DFT results

ZrCoSi (No. 129), (100) face, thickness t = 9.3 Å by MACE-MPA-0 (machine-learned potential) → surface energy 2.41 J/m2
ordered Ba0.125Ca0.875Pb2 (No. 6) by HISS → volume 32.1 Å³/atom
Sr3NbAl2O9 (P-3m1) by HSE → density of states within about 0.4 eV of the Fermi level 0.292 states/eV per atom, shear modulus (Hill average) 96.99 GPa, Young's modulus (Hill average) 245.9 GPa, elastic constant C11 309.4 GPa, elastic constant C12 119.5 GPa, elastic constant C13 98.77 GPa
CdZn2S3 (No. 44), (100) face, thickness t = 9.7 Å by r²SCAN+D4 → computed smallest direct gap 2.526 eV